1. monoclinic CoMg3O4 (space group No. 6): hybrid DFT (HSE06) maximum site-projected spin moment 2.471 Bohr magnetons
2. tetragonal Y2ScInN4 (space group No. 119): hybrid DFT (HSE06) theoretical Eg (direct) 1.878 eV
3. trigonal TiTa3Co8 (space group No. 156): DFT (LDA) unit-cell edge length a 4.642 angstrom, lattice parameter c 7.572 angstrom, calculated density 12.48 g/cm3, mean nearest-neighbour distance 2.438 angstrom, shortest center-to-vertex distance in the Co coordination polyhedron 2.300 angstrom, first-shell Co bond distance (max.) 2.343 angstrom
4. V2Se3Te (space group P3m1): r²SCAN+rVV10 magnetic moment per atom 0.39 μB/atom